DFT results

ZrTi2SnS8 (C2/m) by PET-MAD-S 1.6 (machine-learned potential) (remark: without LO-TO splitting) -> top zone-centre optical mode 367 cm⁻¹
Ca2Ni3CuSnSi (P3m1), at the lattice parameters of Ca2Ni3CuSiGe by DFT-PBEsol -> incompressibility 87 GPa
Fe4Co3Pt2 (Imm2) by PET-OMat-S (machine-learned potential) (remark: without LO-TO splitting) -> top zone-centre optical mode 260 cm⁻¹
MgSc2Rh (P4/mmm) by vdW-DF3-opt2 -> incompressibility 69 GPa
HgMgTe2 (R3m) by PET-OMat-S (machine-learned potential) -> frequency of the lowest Γ-point optical mode (negative values denote imaginary frequencies) 27.45 cm⁻¹
Zr3SSe2Te3 (P3m1) by rev-vdW-DF2 -> ΔHf -1.2 eV per atom
Sn3Ge2C7 (P3m1) by revTPSS (remark: doubtful: it includes the strain energy of another functional's geometry) -> ΔHf 0.9 eV per atom
V2CrTi (P4/mmm) by DFT-HSE06 -> calculated electronic band gap 0.0 eV
CdZnSe2 (P3m1), ε_biax = -3.6% in the (0001) plane, all other strains zero by Stillinger-Weber (force field) (remark: without LO-TO splitting) -> top zone-centre optical mode 340 cm⁻¹
Ir5Ni (Amm2), at a pressure of 4 GPa by LAK -> electronic density of states near the Fermi level (within about 0.2 eV) 1.260 states/eV per atom
Ti5Mo4Al (P4/mmm) by DFT-r2SCAN -> electronic density of states near the Fermi level (within about 0.2 eV) 1.302 states/eV per atom
CaGe3Te4 (Pm) by DFT-HSE06 -> volume 29 Å^3/atom
Au3Ag2Zn (Cmmm), uniaxially strained by -1.5% along [100] by DFT-PBEsol -> volume 16 Å^3/atom
Cd2SeTe (P-4m2), uniaxially strained by +3% along [100] by r²SCAN+SOC -> hole conductivity effective mass (directional harmonic mean) 0.170 m0
Pb3Ge3Si2 (R3m), at the lattice parameters of Sn3Ge3Si2 by DFT-PBEsol -> electronic density of states near the Fermi level (within about 0.2 eV) 0.265 states/eV per atom
Ag4Cd2SnGeS8 (Pm), at a pressure of 3 GPa by DFT-HSE06 -> calculated minimum direct energy gap 1.697 eV